crystal	symmetry	theory	result
rhombohedral LiBa2Ag16(12-32) surface	R3m	r2SCAN meta-GGA	surface energy 0.79 J/m²
GdMg3N3	P63/mmc	HSE06 hybrid DFT	theoretical least direct gap 2.86 eV; theoretical band gap with spin-orbit coupling 2.48 eV
orthorhombic VP2O7(100) surface	Fdd2	r2SCAN meta-GGA	surface energy 0.77 J/m²
Mg3MoO6	R-3	HSEsol	theoretical least direct gap 4.09 eV; theoretical band gap with spin-orbit coupling 3.97 eV; density 4.16 g/cm³; energy above competing phases 56 meV/atom